First-principles data

r2SCAN0 predicts that orthorhombic ordered Ge₀.₂₅Si₀.₇₅ (space group Cmcm) (ε_biax = -2.25% in the (001) plane) has a calculated minimum direct band gap of 1.536 eV.
SCAN+rVV10 gives orthorhombic SnBaF₆ (space group Cmme) a calculated minimum direct band gap of 5.545 eV.
rSCAN predicts that AlB2N3 (space group P3m1) has a calculated minimum direct band gap of 4.889 eV.
HSEsol gives Mg2ScTaO6 (space group R3) (+1.5% biaxial strain in the (0001) plane, other dimensions held) a calculated minimum direct band gap of 6.086 eV.